Simulation summary

Compound & Space group & System & Theory & Remark & E_surf [J/m²] & measured \\
\hline
rutile-type ZrO2 (001) surface & - & 8.1 Å slab & PBE & doubtful: it includes the strain energy of another functional's geometry & 1.78 & ZrO2 (monoclinic, P21/c): mean surface energy = 2.9 J/m² (surface enthalpy, hydrated surface, averaged over facets, calorimetry on nanoparticles) \\
InBP2 (11-20) surface & R3m & 3.7 Å slab & RPBE & - & 0.04 & - \\
bcc Fe (111) surface & Im-3m & 9.0 Å slab & WC & doubtful: it includes the strain energy of another functional's geometry & 3.14 & Fe (Im-3m): mean surface energy = 1.95 J/m² (in ultra high vacuum or helium) \\
HfTiGeSi3 & C2 & (100) surface, 6.5 Å film & MACE-MPA-0 (machine-learned potential) & - & 1.60 & - \\
FeB (001) surface & Pnma & 5.9 Å slab & PBE & doubtful: it includes the strain energy of another functional's geometry & 2.72 & - \\
PbSiGe2 (11-20) surface & P3m1 & 8.5 Å slab & PBE & - & 0.44 & - \\
YInN2 & P4/mmm & (110) surface, 4.8 Å film & PBEsol & - & 0.91 & - \\
Pd4Se (001) surface & P-421c & 8.5 Å slab & MACE-MPA-0 (machine-learned potential) & - & 1.06 & - \\